Simulation summary

[r2SCAN+U] Cu1 Ge5 O14 Pb3 (space group C2/c): magnitude of the Cu spin magnetic moment with spin-orbit coupling = 0.71 μ_B, net spin magnetic moment including spin–orbit interaction = 1.00 μB per formula unit
[DFT-r2SCAN] Co1 Mn2 N1 Pt1 (space group P4/mmm): magnitude of the Mn spin magnetic moment with spin-orbit coupling = 3.21 μ_B, magnitude of the Co spin magnetic moment with spin-orbit coupling = 1.57 μ_B
[r2SCAN+U] Cs2VW3O12 (space group R-3m): magnitude of the V spin magnetic moment with spin-orbit coupling = 0.77 μ_B, net spin magnetic moment including spin–orbit interaction = 1.00 μB per formula unit
[r2SCAN+U] Cl8 Na2 Pu1 Sn1 (space group P2/m): magnitude of the Pu spin magnetic moment with spin-orbit coupling = 4.50 μ_B, magnitude of the Sn spin magnetic moment with spin-orbit coupling = 0.21 μ_B
[r2SCAN+U] Sr4NiSb3O12 (space group Im-3m): magnitude of the Ni spin magnetic moment with spin-orbit coupling = 1.68 μ_B, net spin magnetic moment including spin–orbit interaction = 1.59 μB per formula unit
[DFT-r2SCAN] Co1 Fe1 Hf1 Sc1 (space group F-43m): magnitude of the Fe spin magnetic moment with spin-orbit coupling = 1.21 μ_B, magnitude of the Co spin magnetic moment with spin-orbit coupling = 1.15 μ_B
[r2SCAN+U] F8 Hf1 Mn2 (space group C2/m): magnitude of the Mn spin magnetic moment with spin-orbit coupling = 4.25 μ_B
[r2SCAN+U] Br4 Fr2 Np1 O2 (space group P2₁/c): magnitude of the Np spin magnetic moment with spin-orbit coupling = 0.77 μ_B
[r2SCAN+rVV10] Ag1 Br6 Cs1 Tl1 (space group C2): magnitude of the Ag spin magnetic moment with spin-orbit coupling = 0.31 μ_B
[r2SCAN+U] Ni1 O4 Pt1 (space group Cmmm): magnitude of the Ni spin magnetic moment with spin-orbit coupling = 1.49 μ_B, magnitude of the Pt spin magnetic moment with spin-orbit coupling = 0.38 μ_B
[DFT-r2SCAN] LiBaNpN3 (space group Cmcm): magnitude of the Np spin magnetic moment with spin-orbit coupling = 1.09 μ_B
[r2SCAN+U+rVV10] Br8 Hg3 Mn1 (space group R-3m): magnitude of the Mn spin magnetic moment with spin-orbit coupling = 4.58 μ_B
[DFT-r2SCAN] CeYCu2O2Te2 (space group P4mm): magnitude of the Ce spin magnetic moment with spin-orbit coupling = 0.87 μ_B
[DFT-r2SCAN] H3 O3 Yb1 (space group R-3): magnitude of the Yb spin magnetic moment with spin-orbit coupling = 0.87 μ_B, net spin magnetic moment including spin–orbit interaction = 0.92 μB per formula unit
[DFT-r2SCAN] Cu1 Sb3 V2 (space group P-4m2): magnitude of the V spin magnetic moment with spin-orbit coupling = 1.16 μ_B, net spin magnetic moment including spin–orbit interaction = 2.16 μB per formula unit
[r2SCAN+U] F11 U1 Zr2 (space group Ibam): magnitude of the U spin magnetic moment with spin-orbit coupling = 2.43 μ_B
[r2SCAN+U] Au1 Cr1 F6 (space group R-3): magnitude of the Au spin magnetic moment with spin-orbit coupling = 0.94 μ_B, magnitude of the Cr spin magnetic moment with spin-orbit coupling = 2.25 μ_B, net spin magnetic moment including spin–orbit interaction = 1.07 μB per formula unit
[r2SCAN+U] RbTlUBr6 (space group P-31c): magnitude of the U spin magnetic moment with spin-orbit coupling = 1.85 μ_B, net spin magnetic moment including spin–orbit interaction = 1.90 μB per formula unit
[DFT-r2SCAN] WFe4Ru (space group F-43m): magnitude of the W spin magnetic moment with spin-orbit coupling = 0.61 μ_B, magnitude of the Fe spin magnetic moment with spin-orbit coupling = 2.55 μ_B, magnitude of the Ru spin magnetic moment with spin-orbit coupling = 0.84 μ_B, net spin magnetic moment including spin–orbit interaction = 9.91 μB per formula unit
[DFT-r2SCAN] F4 H1 Pu1 (space group Cmcm): magnitude of the Pu spin magnetic moment with spin-orbit coupling = 4.23 μ_B
[r2SCAN+U] Ca2 Cu1 Ir1 O6 (space group P-1): magnitude of the Cu spin magnetic moment with spin-orbit coupling = 0.65 μ_B, magnitude of the Ir spin magnetic moment with spin-orbit coupling = 1.01 μ_B
[r2SCAN+rVV10] Na2BaNpCl8 (space group P2/m): magnitude of the Np spin magnetic moment with spin-orbit coupling = 2.72 μ_B, net spin magnetic moment including spin–orbit interaction = 2.87 μB per formula unit
[DFT-r2SCAN] Ir3 Mg2 Sn1 (space group R-3m): magnitude of the Ir spin magnetic moment with spin-orbit coupling = 0.20 μ_B, net spin magnetic moment including spin–orbit interaction = 0.62 μB per formula unit
[DFT-r2SCAN] Mn1 Nb1 Pt2 (space group P4/mmm): magnitude of the Nb spin magnetic moment with spin-orbit coupling = 0.94 μ_B, magnitude of the Mn spin magnetic moment with spin-orbit coupling = 3.32 μ_B, net spin magnetic moment including spin–orbit interaction = 1.98 μB per formula unit